MgZn₂Cd₃S₂Se₄ in Cm, monoclinic | HSE06 | formation energy referenced to the Cm phases of MgZn₅S₂Se₄ and MgCd₅S₂Se₄ 1.844 meV/atom